Computed values

compound	symmetry	system	theory	remark	result
β-Si3N4	P63/m	Si on N's site, on the N site with 3 Si neighbours at a mean 1.73 Å, net spin 0 μB at charge +1 and 1 μB at charge 0	r²SCAN	one charge is never the lowest (negative U)	mass-weighted displacement ΔQ between the charge states (+1/0) 3.48 amu^½ Å; largest displacement of an atom between the charge states (+1/0) 0.56 Å
vitreous HfO2	-	one Kr atom, lowest-energy interstitial site of one cell, centre 0.72 Å from the nearest pristine host atom, shortest contact with the host Kr···O 2.62 Å	r2SCAN+rVV10	not checked against measurements; a learned potential made the glass; bonds of the glass change	solution energy (from the free gas, negative if bound) 2.06 eV; zero-point correction to the solution energy 0.02 eV
Si on Hf's site in a stack of amorphous HfO2 between TaN(001) electrodes	-	2.4 Å from the electrode's outer plane at interface 1, at a site bonded to 1 N + 6 O, 8.0×10¹³ per cm²	LAK	one site in one model	number of Bader electrons that the electrode gains from the defect 1.39; Bader charge of the Si atom 3.30 e
clean RuAl(110) surface	-	surface Al atom (bonded to 6 Ru and 4 Al, and to F of the adsorbate; level with the adsorbate-free surface's top heavy atom) beside intact adsorbed BF3, adsorption density 1.00 nm⁻²	RPBE ΔSCF on r2SCAN+rVV10 geometries	its lab check passed, but had no case like this	core-level Al 2p3/2 binding-energy shift (relative to the substrate's own line) 0.67 eV
amorphous Al2O3 with 7.2×10¹⁴ OH/cm²	-	reaction O-H* + PH3 → O-PH2* + H2, 1.11 nm² slab cell, gas phase at 10 Pa	transition-state theory on r2SCAN+rVV10	this method missed its lab check on sticking probabilities; includes a surface proton's move; one patch of a glass that a learned potential made; other bonds change too; the slab has a lower form	log10 of the net rate per site in s⁻¹, ignoring competing reactions (150 °C) -21.5; log10 of the net rate per site in s⁻¹, ignoring competing reactions (250 °C) -17.3; log10 of the net rate per site in s⁻¹, ignoring competing reactions (350 °C) -14.4; log10 of the net rate per site in s⁻¹, ignoring competing reactions (450 °C) -12.3
amorphous oxide with a metal composition of In:Ga:Zn = 2:1:1	-	O atom (neighbours Zn at 2.01 Å (which has 4 O), In at 2.08 Å (5 O), In at 2.09 Å (5 O); 2.56 Å from the defect) at an O vacancy holding one H (charge +1; as H on metal; the missing O was bonded to 1 In and 2 Ga; nearest metals Ga at 1.8 Å, In at 2.0 Å, Ga at 2.7 Å, Zn at 3.2 Å and In at 3.3 Å)	HSE06 on r2SCAN geometries	such values missed their lab check; a learned potential made the glass	quadrupole coupling C_Q of ¹⁷O 3.84 MHz; field-gradient asymmetry η 0.69
amorphous InGaZnO4 (cooled at 270 K/ps)	-	O atom (bonded to 1 In, 1 Ga and 2 Zn; to 1 Ga and 2 Zn without the defect; 3.12 Å from the defect) at interstitial H (charge -1; as a hydroxyl; nearest metals Ga at 2.4 Å, In at 2.6 Å, In at 2.6 Å, Zn at 3.0 Å and Ga at 3.2 Å)	HSE06 on r2SCAN geometries	such values missed their lab check; a learned potential made the glass; it may ionize in a larger cell; metals trap two of the electrons, and in HSE06 such forms are almost never as stable as charge +1; includes a lasting rearrangement of the glass	quadrupole coupling C_Q of ¹⁷O -3.88 MHz
Si0.5Ge0.5(100), with OH on each dimer's Si and H on its Ge, on alternate sides of the row	-	aniline adsorbed, 1.22 nm² periodic slab model	transition-state theory on r2SCAN+rVV10	not checked against measurements; one random arrangement of the alloy	Arrhenius activation energy of molecular desorption (250 °C) 0.65 eV; log10 of the prefactor of molecular desorption in s⁻¹ (250 °C) 17.5; log10 of the rate constant of molecular desorption in s⁻¹ (150 °C) 9.8; log10 of the rate constant of molecular desorption in s⁻¹ (250 °C) 11.3; log10 of the rate constant of molecular desorption in s⁻¹ (350 °C) 12.3; log10 of the rate constant of molecular desorption in s⁻¹ (450 °C) 13.0
atomic F adsorbed on Ge(110), with one H on each top Ge atom	-	coverage 0.74 per nm², reacted: HF (with H from the surface, unbound)	rev-vdW-DF2//r2SCAN+rVV10	not checked against measurements; other products may be lower	reactive adsorption energy from the gas (negative if exothermic) -3.36 eV
Ti(C6H6)(NH2)(ads) → Ti(C6H6)(ads) + NH2(ads) on mixed-terminated (N/Ti) TiN(100)	-	-	r2SCAN+rVV10//rev-vdW-DF2	the same calculation in rev-vdW-DF2 missed its lab check	activation barrier from the adsorbed reactant 1.48 eV
monoclinic (P21/c) HfO2 with Ce on 12.5% of the cation sites	-	stress-free, one quasi-random Hf28Ce4O64 cell	GGA-PBEsol	-	shortest edge of the pseudocubic cell 5.164 Å; middle edge of the pseudocubic cell 5.210 Å; longest edge of the pseudocubic cell 5.329 Å
gas-phase reaction SnMe(NMe2)3 + HF → SnMeF(NMe2)2 + HNMe2	-	-	transition-state theory on ωB97M(2)//PBE0-D3(BJ)	not checked against measurements; the reactants first form a complex; the barrier from the reactants' complex may be much higher	log10 of the rate per molecule in s⁻¹ under 100 Pa of the co-reactant (400 °C) 6.7
hydroxylated monoclinic ZrO2(001), with 7.5 bridging OH per nm²	-	etch step *Zr + *OH + HCl(g) → *Zr-Cl + H2O(g) (HCl turning OH into H2O), 1.07 nm² cell	r2SCAN+rVV10	not checked against measurements; a better way to the gas may need less	desorption energy of the gaseous product 1.20 eV
Ru(EtCp)2 adsorbed on Ru(0001), with a quarter layer of O in hcp hollows (2×2)	-	coverage 0.99 per nm², intact	r2SCAN+rVV10	-	deformation energy of the surface 0.04 eV; deformation energy of the adsorbate 0.55 eV; interaction energy of the deformed adsorbate and surface -2.01 eV; nonlocal dispersion term of the adsorption energy -1.02 eV
5-layer stack of WS2 in AbA CaC AbA BcB CaC stacking	-	site order: bottom to top, uppercase = anion	optB86b-vdW	not checked against measurements	lattice constant (fixed at the lone layer's) 3.168 Å; interlayer binding energy (per interface) 25.10 meV/Å²; electrostatic potential step (vacuum above minus below) -115.3 mV; out-of-plane 2D polarization (positive upward) -1.021 pC/m
an extra Na atom in amorphous Zn2SiO4	-	charge +1, Fermi level at mid-gap, mean over cells' lowest sites	HSE06 on r2SCAN geometries	not checked against measurements; a learned potential made the glass; the glass settled further in some cells	solution energy (against a free Na atom) -4.05 eV
CH3CH(CH3)N(ads) → CH3C(CH3)N(ads) + H(ads) on NiAl(110) with mixed Al/Ni termination	-	-	rev-vdW-DF2	-	C-H distance in the transition state (breaking bond) 1.63 Å; magnitude of the transition state's imaginary frequency (rigid slab) 780 cm-1; net Bader charge on the adsorbate in the transition state -1.33 e; zero-point correction to the forward barrier -0.17 eV
the reaction Ti(CH3)2Cp2* → Ti(CH2)(CH3)Cp2* + H* on Al-terminated Al3Ti(110)	-	-	harmonic transition-state theory on rev-vdW-DF2	this method missed its lab check on barriers; it probably has a faster way to split	log10 of the forward rate constant in s⁻¹ (200 °C) 1.9; log10 of the forward rate constant in s⁻¹ (300 °C) 3.7; log10 of the forward rate constant in s⁻¹ (400 °C) 5.1; log10 of the backward rate constant in s⁻¹ (300 °C, per site at unit coverages) 1.8; log10 of the reaction probability per collision from the gas (300 °C) -8.4
(101) face of alpha-cristobalite SiO2 carrying 4.9 hydroxyls per square nanometre as single silanols	-	N atom (in a molecule with no bond to the surface; bonded to 2 H and C; accepting an H bond from O, donating an H bond to O) of intact adsorbed (3-aminopropyl)triethoxysilane, adsorption density 0.61 nm⁻²	HSE06 ΔSCF on r2SCAN+rVV10 geometries	its lab check passed, but had no case like this	core-level N 1s binding energy (from the vacuum level of the adsorbate-free surface, calibrated to one measured line) 405.03 eV
gaseous SiH(OH)3	-	name: trihydroxysilane	ωB97X-D3(BJ)	-	zero-point energy 1.414 eV; lowest harmonic wavenumber 177 cm-1; highest harmonic wavenumber 3932 cm-1
wurtzite-type GaN with gadolinium substituted on 33.3% of the cation sites	-	zero stress, one Ga32Gd16N48 special quasirandom structure (SQS), single-domain	r²SCAN	not checked against measurements	piezoelectric constant e33 1.51 C/m²; piezoelectric constant e31 -0.64 C/m²; piezoelectric constant e15 -0.35 C/m²; piezoelectric constant e31,f of a clamped film -1.41 C/m²
reactant complex of the gas-phase reaction Al(CH3CH(CH3)O)(CH3)2 + SiH3OSiOSiH3 → Al(Si(CH3)(OSiH3)2)(CH3CH(CH3)O)(CH3)	-	singlet; second reactant: a molecular model of a twofold Si, which is a silylene; surface modeled: silica	ωB97M-V//ωB97X-D3(BJ)	not checked against measurements	enthalpy at 298 K relative to the separated reactants -88.5 kJ/mol
bare Ir(111)	-	As atom (bonded to 3 Ir of the surface) of reacted AsH3 (split into As (on Ir) and 3 × H (on Ir)), coverage 0.98 per nm²	r2SCAN on r2SCAN+rVV10 geometries	other products may be lower	Bader charge of As (ground state) 0.33 e; Bader charge of As (with the core hole, counting its charge) -0.02 e; adsorbate's gain of Bader electrons with the core hole (which overstates the charge transfer) 1.35
(001)-oriented rock-salt MgO/BeO superlattice	-	(m, n) = (7, 1) cation planes, stress σ = 0, SG P21, a_pc ≤ b_pc	GGA-PBEsol	the same calculation in PBEsol on the r2SCAN+rVV10 structure missed its lab check; functionals give different space groups	optical permittivity along a 3.18; optical permittivity along b 3.18; optical permittivity along c 3.22
bare copper(111)	-	reaction HfCp(NMe2)3 → Hf(C5H5)(NMe2)2* + NMe2* (HfCp(NMe2)3 = (cyclopentadienyl)tris(dimethylamido)hafnium) at a full inhibitor layer of butylamine (bound by BuNH2 → C4H10N* + ½ H2; 6.1 per nm²), 1.48 nm² periodic slab model	optB88-vdW//r2SCAN+rVV10	not checked against measurements; a surface atom is drawn up, over an unknown barrier; an inhibitor lifts off the surface, over an unknown barrier; from a constrained structure, not a true saddle; includes a rearrangement of the surface	transition-state energy (relative to the separated reactants) 1.92 eV; activation barrier (from the adsorbed state) 2.58 eV; shift of the transition-state energy by the inhibitor (inhibited less uninhibited surface, each at its best site) 2.31 eV
wurtzite Al0.75Sc0.25N with 4.17% Ca and 4.17% Zr on the cation sublattice	-	stress-free, single Al32Sc12Zr2Ca2N48 special quasirandom structure, lowest-barrier path found without constraints for polarization reversal in 48 formula units	r²SCAN	not checked against measurements	switching barrier 62.8 meV per formula unit
amorphous oxide with a metal composition of In:Ga:Zn = 3:1:2	-	O atom (bonded to 1 In, 1 Ga and 1 Zn; 3.30 Å from the defect) at an O vacancy holding one H (charge +1; as H on metal; the missing O was bonded to 3 In; nearest metals In at 2.0 Å, In at 2.3 Å, In at 2.5 Å, Zn at 3.6 Å and In at 3.7 Å)	r²SCAN	such values missed their lab check; a learned potential made the glass	quadrupole coupling C_Q of ¹⁷O 4.67 MHz; field-gradient asymmetry η 0.56
Ir_5 on Si(111):CH3, one CH3 per outermost Si atom	-	lowest-energy geometry found, no chemical reaction with the support	rev-vdW-DF2	the same calculation in r2SCAN+rVV10 missed its lab check; may include a change of the surface itself; an atom lies within the surface; includes the cost of raising sunken adatoms to the surface; rests on an intact structure that is metastable against reacting with the surface	binding energy per atom against isolated adatoms (positive if bound) 0.29 eV; energy to detach one atom as an isolated adatom 1.03 eV
cubic vanadium metal	Im-3m	J ⟂ [100] within the (001) surface plane, single crystal, Fuchs-Sondheimer-type diffuse surfaces with p = 0	r2SCAN + a Boltzmann size-effect model	the mean free path is too short for Boltzmann transport to be reliable	thin-film resistivity at 295 K (5 nm thick) 33.4 μΩ cm; thin-film resistivity at 295 K (10 nm thick) 31.3 μΩ cm; thin-film resistivity at 295 K (20 nm thick) 30.4 μΩ cm
gas-phase dissociative ionization e⁻ + SnMe3(OSiH3) → SnMe3⁺ + SiH3O + 2 e⁻	-	-	PBE0-D3(BJ)//ωB97X-D3(BJ)	not checked against measurements	thermochemical threshold energy at 0 K 10.50 eV
Si2ON2	Cmc21	interstitial Ti	r2SCAN with HSE06 band edges	a lower state may be missing; less sure for a partly filled d or f shell; an unsure finite-size correction; the host's gap may be too narrow	transition level above valence band (+3/+2) 0.99 eV; transition level below conduction band (+3/+2) 5.63 eV; transition level above valence band (+2/+1) 3.66 eV; transition level below conduction band (+2/+1) 2.96 eV
bare tungsten(110)	-	reaction triazole → C2H3N3* (with its ring open; triazole = 1,2,4-triazole), 1.13 nm² periodic slab model	rev-vdW-DF2//r2SCAN+rVV10	not checked against measurements	reaction energy (from the separated reactants to the adsorbed products, with the surface annealed) -4.56 eV